product complex of the vapor-phase ligand redistribution TaF5 + Ga(CH3)3 → Ta(CH3)F4 + Ga(CH3)2F, spin-zero state by ωB97X-D3(BJ) → Ga-F distance (bond that the reaction forms) 1.98 Å, Ga-F Mayer bond order (bond that the reaction forms) 0.39
the product complex of the gas-phase ligand exchange GaHF2 + BH3 → GaH2F + BH2F, singlet by ωB97X-D3(BJ) → Ga-F distance (bond that the reaction breaks) 1.97 Å, Ga-F Mayer bond order (bond that the reaction breaks) 0.45, B-H distance (bond that the reaction breaks) 3.51 Å, B-H Mayer bond order (bond that the reaction breaks) 0.00, Ga-H distance (bond that the reaction forms) 1.55 Å, Ga-H Mayer bond order (bond that the reaction forms) 0.97